Calculated properties

With r2SCAN + Boltzmann transport with a constant mean free path, we obtain for CaAg2 (space group Imma) (r2SCAN structure, axes a < b < c) (remark: this method missed its lab check) an ordinary weak-field Hall coefficient at 295 K (negative if electron-like) (field along a) of -7.36 ×10⁻¹⁰ m³/C, an ordinary weak-field Hall coefficient at 295 K (negative if electron-like) (field along b) of -2.14 ×10⁻¹⁰ m³/C, an ordinary weak-field Hall coefficient at 295 K (negative if electron-like) (field along c) of -2.92 ×10⁻¹⁰ m³/C and an ordinary weak-field Hall coefficient at 295 K (negative if electron-like) (averaged over directions) of -4.14 ×10⁻¹⁰ m³/C.
Calculations on orthorhombic Ga (space group Cmcm) (r2SCAN structure, axes a < c < b) with HSE06 + Boltzmann transport with a constant relaxation time (remark: the same calculation in r2SCAN missed its lab check on Hall coefficients for a constant mean free path; the lattice has imaginary phonons at 295 K in one or more functionals; the mean Hall coefficient's sign depends on the scattering that is assumed) yield an ordinary weak-field Hall coefficient at 295 K (negative if electron-like) (field along a) of 0.018 ×10⁻¹⁰ m³/C, an ordinary weak-field Hall coefficient at 295 K (negative if electron-like) (field along b) of 0.204 ×10⁻¹⁰ m³/C, an ordinary weak-field Hall coefficient at 295 K (negative if electron-like) (field along c) of 0.037 ×10⁻¹⁰ m³/C and an ordinary weak-field Hall coefficient at 295 K (negative if electron-like) (averaged over directions) of 0.086 ×10⁻¹⁰ m³/C.
Calculations on NiP3 (space group Im-3) (r2SCAN structure) with PBEsol + Boltzmann transport with a constant mean free path (remark: the same calculation in r2SCAN missed its lab check) yield an ordinary weak-field Hall coefficient at 295 K (negative if electron-like) of 1.03 ×10⁻¹⁰ m³/C.
Calculations on PtBi2 (space group Pbca) (r2SCAN structure, axes a < b < c) with r2SCAN + Boltzmann transport with a constant mean free path (remark: this method missed its lab check; without dispersion, so weakly bound layers or chains may lie too far apart; the bands' parts of the mean Hall coefficient nearly cancel, so unequal scattering could change even its sign) yield an ordinary weak-field Hall coefficient at 295 K (negative if electron-like) (field along a) of -2.98 ×10⁻¹⁰ m³/C, an ordinary weak-field Hall coefficient at 295 K (negative if electron-like) (field along b) of -10.4 ×10⁻¹⁰ m³/C, an ordinary weak-field Hall coefficient at 295 K (negative if electron-like) (field along c) of -8.78 ×10⁻¹⁰ m³/C and an ordinary weak-field Hall coefficient at 295 K (negative if electron-like) (averaged over directions) of -7.38 ×10⁻¹⁰ m³/C.
Calculations on TiNiSi-type LaPtSn (space group Pnma) (r2SCAN structure, axes b < a < c) with r2SCAN + SOC + Boltzmann transport with a constant relaxation time (remark: the same calculation in r2SCAN missed its lab check on Hall coefficients for a constant mean free path; the mean Hall coefficient's sign depends on the scattering that is assumed; so anisotropic that a polycrystal's value can lie far from the mean) yield an ordinary weak-field Hall coefficient at 295 K (negative if electron-like) (field along a) of 8.35 ×10⁻¹⁰ m³/C, an ordinary weak-field Hall coefficient at 295 K (negative if electron-like) (field along b) of -3.36 ×10⁻¹⁰ m³/C, an ordinary weak-field Hall coefficient at 295 K (negative if electron-like) (field along c) of 6.26 ×10⁻¹⁰ m³/C and an ordinary weak-field Hall coefficient at 295 K (negative if electron-like) (averaged over directions) of 3.75 ×10⁻¹⁰ m³/C.
Calculations on orthorhombic HfCoP (space group Pnma) (r2SCAN structure, axes b < a < c) with HSE06 + Boltzmann transport with a constant relaxation time (remark: the same calculation in r2SCAN missed its lab check on Hall coefficients for a constant mean free path; its Fermi surface is small, so slight doping could change this greatly) yield an ordinary weak-field Hall coefficient at 295 K (negative if electron-like) (field along a) of -333 ×10⁻¹⁰ m³/C, an ordinary weak-field Hall coefficient at 295 K (negative if electron-like) (field along b) of 22.6 ×10⁻¹⁰ m³/C, an ordinary weak-field Hall coefficient at 295 K (negative if electron-like) (field along c) of 180 ×10⁻¹⁰ m³/C and an ordinary weak-field Hall coefficient at 295 K (negative if electron-like) (averaged over directions) of -43.4 ×10⁻¹⁰ m³/C.
Calculations on Nb3Rh (space group Pm-3n) (r2SCAN structure) with r2SCAN + SOC + Boltzmann transport with a constant mean free path (remark: the same calculation in r2SCAN missed its lab check) yield an ordinary weak-field Hall coefficient at 295 K (negative if electron-like) of 0.455 ×10⁻¹⁰ m³/C.
With PBEsol + Boltzmann transport with a constant relaxation time, we obtain for Zr5AgIn3 (space group P63/mcm) (r2SCAN structure) (remark: the same calculation in r2SCAN missed its lab check on Hall coefficients for a constant mean free path; a component's sign depends on the scattering that is assumed; so anisotropic that a polycrystal's value can lie far from the mean) an ordinary weak-field Hall coefficient at 295 K (negative if electron-like) (field along a) of -3.05 ×10⁻¹⁰ m³/C, an ordinary weak-field Hall coefficient at 295 K (negative if electron-like) (field along c) of 12.3 ×10⁻¹⁰ m³/C and an ordinary weak-field Hall coefficient at 295 K (negative if electron-like) (averaged over directions) of 2.08 ×10⁻¹⁰ m³/C.